Formula; Case; Method; Remark; Result
am-SiO2 with a surface OH concentration of 4.1 per nm²; "Cl atom (in Cl2Zr; bonded to Zr; one of 2 alike) of the adsorbed product of the step O-H* + O-ZrCl3* → (O)2ZrCl2* + HCl (earlier: ZrCl4 binds at O-H and loses Cl as HCl), adsorption density 0.69 nm⁻²"; r2SCAN on r2SCAN+rVV10 geometries; "one small patch, and a learned potential made the glass; the surface is metastable, as it has a lower form; the product may have lower forms"; "initial-state Bader charge of Cl (no core hole) -0.62 e; Q_Bader of Cl (final state, incl. core-hole charge) 0.11 e; adsorbate Bader electron gain in the core-hole state (overstates charge transfer) 0.20; max–min spread in initial-state Cl 2p3/2 chemical shifts among like atoms 0.13 eV"
low-density amorphous structure of InGaZnO4 at 5.53 grams per cubic centimetre; "9 non-hydroxyl O atoms (those within 4 Å of the defect) at interstitial H (charge +1; as a hydroxyl; nearest metals Zn at 2.3 Å, Ga at 2.4 Å, Zn at 2.8 Å, Zn at 2.9 Å and Zn at 3.1 Å)"; r2SCAN meta-GGA; "not checked against measurements; a learned potential made the glass; without the cell's charged background, about 0.2 eV higher per unit of positive charge"; mean O 1s binding energy shift in the initial-state approximation, relative to the same atoms without the defect 0.15 eV